Simulation summary

monoclinic BaCa4Se5 in C2/m | DFT-HSE06 | mean distance from Se to its 6 nearest neighbours 3.048 Å
monoclinic Ta16AgAu in C2/m | DFT-PBEsol | density of states within about 0.4 eV of the Fermi level 0.853 states/eV per atom | shear modulus (Hill average) 69.73 GPa | Young's modulus (Hill average) 188.0 GPa | highest zone-centre vibration of the computed cell 180.8 cm⁻¹ | energy of mixing from Ta8Au and Ta8Ag in the I4/mmm structure -1.415 meV/atom | Poisson's ratio (Hill average) 0.348
monoclinic Nb2Zr2B3 in C2/m | optB88-vdW | density of states within about 0.4 eV of the Fermi level 0.466 states/eV per atom
orthorhombic Pd3Bi in Pmma, neutral Pd-site vacancy (V_Pd) (site 2 of 4), 32-atom host supercell | DFT-r2SCAN | density of states within about 0.4 eV of the Fermi level 0.480 states/eV per atom
tetragonal CdHg2SeTe2 in I-4m2, vanadium incorporated on the Cd sublattice, 1-in-5 replacement | MACE-MPA-0+D3(BJ) (machine-learned potential) | substitution energy 1.53 eV
tetragonal Co4AgAl5 in P4/mmm, (110) slab, 6.0 Å slab | r2SCAN+rVV10 | surface energy 2.37 J/m2
tetragonal Ta5Rh4Pt in P4/mmm | MACE-MPA-0 (machine-learned potential) | formation energy -0.51 eV/atom
MgHf4InN2 in P-6m2, (11-20) surface, 6.4 Å film | DFT-PBEsol | density of states within about 0.2 eV of the Fermi level 0.630 states/eV per atom
monoclinic InGa2P2Sb in Cm, (010) slab, 4.1 Å slab | r2SCAN+D4+SOC | ionization energy 5.46 eV
tetragonal MgTi2Ir2Co2Al in P-4m2, neutral antisite Co on the Mg sublattice (Co_Mg), 32-atom host supercell | DFT-r2SCAN | mean outward shift of the defect site's first shell of neighbours -0.032 Å | largest shift of a host atom 0.049 Å
trigonal Zr3Ti2NbN6 in P3m1, Sb incorporated on the Nb sublattice (Sb_Nb), 1-in-4 replacement | MACE-MPA-0 (machine-learned potential) | substitution energy 5.51 eV
MgCo2P2 in I4/mmm | vdW-DF2 | density of states within about 0.4 eV of the Fermi level 0.568 states/eV per atom
Y3Ag2Al7 in R-3m, Zr substituting for Y (20-fold site), 8.33% Zr | r2SCAN+D3(BJ)+SOC | density of states within about 0.4 eV of the Fermi level 0.329 states/eV per atom
rhombohedral ScZn3GaO6 in R3m, neutral O-site vacancy (V_O) (site 1 of 6), relative to the pure elements, supercell of 33 atoms | DFT-PBEsol | formation energy 4.08 eV
orthorhombic HgO | MS-PBEl | computed widest gap near the Fermi level 1.531 eV | computed gap between filled and empty levels 1.531 eV; vs measured: band gap 1.9 eV (montroydite)
cubic MgNi4Sb in F-43m, Zn incorporated on the Mg sublattice (Zn_Mg), 1-in-4 replacement | DFT-r2SCAN | density of states within about 0.4 eV of the Fermi level 0.928 states/eV per atom
Ca2Pd2Cu in Immm, neutral Pd vacancy, 30-atom cell, from the pure elements | r2SCAN+SOC (remark: doubtful: it includes the strain energy of another functional's geometry) | formation energy 1.90 eV
orthorhombic Li2MnBr4 in Cmmm, Zn incorporated on the Li sublattice (Zn_Li), 1-in-8 replacement | DFT-PBEsol | substitution energy 3.20 eV
monoclinic Pb3Sn2S2Te3 in Cm | DFT-PBEsol (remark: doubtful: the gap is so narrow that the bands may be crossed or inverted) | computed band gap 0.04 eV
orthorhombic Sr2Pt5Ag5 in Pmmm, Li incorporated on the Ag sublattice (Li_Ag) (12-fold site), 1-in-10 replacement | DFT-PBEsol | density of states within about 0.4 eV of the Fermi level 0.379 states/eV per atom
orthorhombic Sc3CoAg2 in Cmmm, neutral Ag-site vacancy (V_Ag) (next to 6 Ag and 8 Sc), relative to the pure elements, supercell of 36 atoms | DFT-r2SCAN | formation energy 1.39 eV
tetragonal Ta2TiO6 in P42/mnm | DFT-PBEsol (remark: doubtful; without LO-TO splitting) | highest zone-center phonon frequency 694 cm-1
tetragonal HfTaSi in P4/nmm, (100) slab, 11.3 Å slab | DFT-HSE06 | computed band gap 0.00 eV
trigonal Pd7Au2 in P-31m | DFT-HSE06 | density of states within about 0.4 eV of the Fermi level 1.028 states/eV per atom
thortveitite (Sc2Si2O7) in C2/m | DFT (LDA) | computed widest gap near the Fermi level 4.236 eV | computed gap between filled and empty levels 4.236 eV
SrAs2SeS3 in P1 | MACE-MPA-0 (machine-learned potential) | bulk modulus 20 GPa
tetragonal Mg4Sc5Ni in P4/mmm | MS-B86bl | density of states within about 0.4 eV of the Fermi level 0.894 states/eV per atom
Pd2S3 in Pmmn, sheet, 1 layer | HSE06+D3 | cleavage energy 0.24 J/m2
orthorhombic BaYNO in Pca21, (100) slab, 10.7 Å slab | DFT-HSE06 | surface energy 0.83 J/m2
tetragonal LaPd2Al2 in P4/nmm, neutral antisite La on the Al sublattice (La_Al) (4-fold site), 30-atom host supercell | DFT-PBEsol | density of states within about 0.4 eV of the Fermi level 0.697 states/eV per atom
hexagonal Mg14MnBi in P-6m2, Cd incorporated on the Mg sublattice (Cd_Mg) (next to 2 Bi and 10 Mg), 1-in-42 replacement | SevenNet-l3i5 (machine-learned potential) | substitution energy -0.10 eV
rhombohedral SnGe3 in R-3, (11-20) slab, 15.5 Å slab | DFT (LDA) (remark: doubtful: it includes the strain energy of another functional's geometry) | surface energy 0.85 J/m2